Calculated properties

With ωB97M-V/SMD//B3LYP-D4, we obtain for the eighth transition state in the aqueous oxidation of the Ge-Si bond of Ge(OH)3-SiH3 (a cluster model of SiGe) by peracetic acid with HF (3 further explicit waters, etchant at 1 mol/L, its parts already together, multistep oxidation; at this point: H transfer) (remark: the vibrations don't confirm a saddle) an IAO-derived charge of the germanium center of 0.88 e and an IAO atomic charge on the departing Si atom of 1.01 e.
With ωB97M-V/SMD//B3LYP-D4, we obtain for the second transition state in the aqueous cleavage of the Ge-Ge bond of Ge(GeH3)3-GeH3 (a cluster model of germanium) by water (helped by H3PO4) (3 further explicit waters, etchant at 1 mol/L, direct path with no adduct; at this point: H transfer) an IAO-derived charge of the germanium center of 0.40 e and an IAO atomic charge on the departing Ge atom of -0.15 e.
With ωB97M-V/SMD//B3LYP-D4, we obtain for the second intermediate in the aqueous cleavage of the Ge-Ge bond of Ge(OGeH3)(GeH3)2-GeH3 (a cluster model of germanium under its native oxide) by water (3 further explicit waters, in pure water, associative path; at this point: with the bond broken and a new group on the center) an IAO-derived charge of the germanium center of 0.89 e and an IAO atomic charge on the departing Ge atom of -0.33 e.
Calculations on the third transition state in the aqueous cleavage of the Ge-Si bond of Ge(SiH3)(OH)F-SiH3 (a cluster model of SiGe) by F⁻ (3 further explicit waters, etchant at 1 mol/L, associative path; at this point: H transfer) with ωB97M-V/SMD//B3LYP-D4 yield an IAO-derived charge of the germanium center of 1.38 e and an IAO atomic charge on the departing Si atom of -0.12 e.
With ωB97M-V/SMD//B3LYP-D4, we obtain for the third transition state in the aqueous cleavage of the Ge-Ge bond of Ge(GeH3)2F-GeH3 (a cluster model of germanium) by OH⁻ (3 further explicit waters, etchant at 1 mol/L, associative path; at this point: H transfer) an IAO-derived charge of the germanium center of 0.95 e and an IAO atomic charge on the departing Ge atom of -0.07 e.
Calculations on the second intermediate in the aqueous cleavage of the Ge-Ge bond of Ge(GeH3)(OH)2-GeH3 (a cluster model of germanium) by HF2⁻ (3 further explicit waters, etchant at 1 mol/L, associative path; at this point: with the bond broken and a new group on the center) with ωB97M-V/SMD//B3LYP-D4 yield an IAO-derived charge of the germanium center of 1.38 e, an IAO atomic charge on the departing Ge atom of -0.38 e and a Wiberg index of the Ge–F bond just formed of 0.60.
Calculations on the second intermediate in the aqueous oxidation of the Ge-Si bond of GeH2(OH)-SiH3 (a cluster model of SiGe) by H2O2 with HCl (3 further explicit waters, etchant at 1 mol/L, its parts already together, multistep oxidation; at this point: with the bond broken and nothing in its place) with ωB97M-V/SMD//B3LYP-D4 yield an IAO-derived charge of the germanium center of 0.11 e and an IAO atomic charge on the departing Si atom of 1.02 e.